Simulation summary

With ωB97M-V//ωB97X-D3(BJ), we obtain for the gas-phase DEA reaction NbOF3 + e⁻ → NbOF2 + F⁻ (remark: not checked against measurements) an Eth (thermochemical, 0 K) of 2.84 eV.
With r2SCAN+rVV10, we obtain for In-substituted wurtzite GaN (8.33% cation-site substitution) (film orientation (0001), -1% biaxial strain, single quasi-random Ga44In4N48 supercell, mono-domain) (remark: not checked against measurements) a stiffness matrix element C11 of 364 GPa, a stiffness matrix element C12 of 149 GPa, a stiffness matrix element C13 of 104 GPa, a stiffness matrix element C33 of 403 GPa and a stiffness matrix element C44 of 89 GPa.
Calculations on CoCp(CO)2 adsorbed on dried amorphous SiO2, with strained, exposed Si and 1.4 free OH per nm² (molecular adsorbate, areal density 0.69 nm⁻²) with r2SCAN+rVV10 (remark: this method missed its lab check; one small patch, and a learned potential made the glass; the surface is metastable, as it has a lower form; at best metastable, as a reacted form is lower in r2SCAN+rVV10) yield an adsorbate binding energy Eb (more negative = stronger binding) of -0.85 eV.
With r2SCAN+rVV10, we obtain for the band of the Mo-Cl stretch of Cl bonded to Mo (mixed with the skeletal bend at Mo bonded to Cl, two O and Si; one mode per cell) at the reacting site after the step Si-H* + MoO2Cl2 → Si-MoO2Cl* + HCl on Si(111), with one H on each top Si atom (1.2 nm² cell) (remark: the product may have lower forms) a ⟨d⟩ of the stretching bonds of 2.257 Å, a longitudinal interatomic force constant (Cartesian IFC) of the bond of 16.2 eV/Å² and a contribution of the assigned motion to the band of 77 %.
With r²SCAN, we obtain for Ag migration by the vacancy mechanism in CoSi2 [Fm-3m] (on Co's site, paired with a vacancy of Co) (remark: this method missed its lab check; an upper bound) a diffusion activation energy at constant vacancy concentration of 2.29 eV.
With r2SCAN+rVV10, we obtain for a C atom (bonded to H and 2 C, and to Si of the surface) of intact adsorbed CoCp(CO)2 on clean NiSi(010) slab (Miller indices referred to the Pnma cell with b shortest) (adsorbed at a surface density of 0.89 × 10¹⁴ per cm²) (remark: the thin slab distorts; the surface is metastable, as it has a lower form; partly dissociated, with a bond stretched by over 18%; a bond of the surface opens) an internuclear distance of the carbon-hydrogen bond of 1.10 Å, a minimum C–C bond length of 1.50 Å, a longest C-C bond distance of 1.51 Å, a distance from adsorbate C to the bonded surface Si atom of 1.99 Å and a height above the topmost non-hydrogen atom of the adsorbate-free surface of 1.9 Å.
With HSE, we obtain for C at an interstitial site in baddeleyite-type HfO2 (charge +1, spin 1/2, about C1 symmetry, nucleus: O with 1 C at 1.42 Å and 3 Hf at 2.17 to 2.38 Å, 1.42 Å from the atom with the most spin) a p contribution to the site's PAW-sphere spin magnetisation of 0.056 electrons.
With HSE, we obtain for interstitial B inside the layer in free-standing monolayer 2H-MoSe2 (remark: such sites, shapes and spins missed their lab check) a total spin magnetisation (q = +1) of 0.0 μB, a nearest-neighbour B–Mo distance in charge state +1 of 1.97 Å, a Bader charge of B for the defect in charge state +1 of -0.02 e, a total spin magnetisation (q = 0) of 1 μB, a nearest-neighbour B–Mo distance in charge state 0 of 2.03 Å and a Bader charge of B for the defect in charge state 0 of 0.01 e.
With r2SCAN-D4//ωB97X-D3(BJ), we obtain for the gas-phase oxidative addition PtCl2(CO)2 + SiH2Cl2 → PtH(SiHCl2)Cl2(CO)2 (remark: the same calculation in ωB97M-V missed its lab check on transition metals' reaction enthalpies) a 298 K reaction enthalpy of 25.3 kJ mol⁻¹.
With transition-state theory on r2SCAN+rVV10, we obtain for the reaction HfCl4 → HfCl4* (between the inhibitors) at a full inhibitor layer of (dimethylamino)trimethylsilane (bound by SiMe3(NMe2) + H* → SiC3H9* + C2H7N; 3.4 per nm²), less one molecule per cell, on amorphous InGaZnO4 with 6.9 OH per nm² (1.16 nm² cell, gas at 10 Pa) (remark: not checked against measurements; from a constrained structure, not a true saddle; one patch of a glass that a learned potential made; the slab has a lower form; the top may be a constrained point on the way into the layer; with estimated vibrations) a log10 of the first-order pre-exponential factor for reaction of the adsorbed species in s⁻¹ at 250 °C of 12.1 and a log10(k/s⁻¹) from the adsorbed state at 250 °C of 9.2.
Calculations on EtCpH* on Ru(10-15) (EtCpH: 1-ethylcyclopentadiene) with detailed balance with unit sticking on RPBE//rev-vdW-DF2 (remark: the same calculation in rev-vdW-DF2 missed its lab check on binding energies) yield a common logarithm of the desorption rate coefficient k_des in s⁻¹ at 200 °C of 4.5, a common logarithm of the desorption rate coefficient k_des in s⁻¹ at 300 °C of 6.9 and a common logarithm of the desorption rate coefficient k_des in s⁻¹ at 400 °C of 8.6.
With r2SCAN+rVV10, we obtain for a Si dangling orbital (•Si≡Ge2O) in the near-interface region of HfO2/SiO2 on (001)-oriented Si0.75Ge0.25 strained to the Si lattice (0.4 Å into the Si0.75Ge0.25 from interface 4, the lower (001) face of Si0.75Ge0.25 against SiO2, total charge 0, reaction: among the atoms of Si-Cl + H2O, a step that breaks Si-Cl and forms Si-O, Hf-Cl and Cl-H) (remark: one path at one site in one model; not checked against measurements) a final-state energy minus the summed energies of the separate neutral passivated site and gas-phase H2O molecule of -1.09 eV.
Calculations on Li at an interstitial site next to a S substitutional on O in wurtzite ZnO [P63mc, #186] (charge +1, atom: Li with 3 O at 1.93 to 1.94 Å, 6 Zn at 2.42 to 2.50 Å and 1 S at 2.57 Å, part of the defect) with r2SCAN ΔSCF (remark: such values missed their lab check, which had only other elements) yield a Li 1s core-level binding energy shift relative to substitutional Li on the Zn site in charge state -1 of 2.56 eV, a Li 1s BE shift due to initial-state effects, relative to the Li-on-Zn defect at q = -1 of 3.03 eV and a core-hole screening contribution to the Li 1s binding-energy shift with respect to substitutional Li_Zn with charge -1 of -0.47 eV.
Calculations on the gas-phase ion-pair formation e⁻ + SnF4(CO) → SnF3(CO)⁺ + F⁻ + e⁻ with B2GP-PLYP-D3(BJ)//ωB97X-D3(BJ) (remark: not checked against measurements) yield an Eth (thermochemical, 0 K) of 10.07 eV.
With PBEsol on HSE06 geometries, we obtain for a Si monovacancy next to a Ge monovacancy in zincblende Si0.5Ge0.5 [F-43m, #216] (an ordered alloy, charge +1, spin 1/2, about Cs symmetry, nucleus: Si with 3 Ge at 2.42 to 2.54 Å, 3.65 Å from the atom with the most spin, mean of 2 alike) (remark: the isotropic part lacks core polarization) a ²⁹Si Fermi contact term of -24.3 MHz and an A_dip(²⁹Si) (A∥ = A_iso + 2A_dip) of -1.12 MHz.
With a collision-limit estimate on CCSD(T)//PBE0-D3(BJ), we obtain for the gas-phase reaction GaHF2 → GaF2 + H (remark: not checked against measurements) a maximum possible log10 k∞ at 200 °C, k∞ in s⁻¹ of -21.1, a maximum possible log10 k∞ at 300 °C, k∞ in s⁻¹ of -14.5 and a maximum possible log10 k∞ at 400 °C, k∞ in s⁻¹ of -9.9.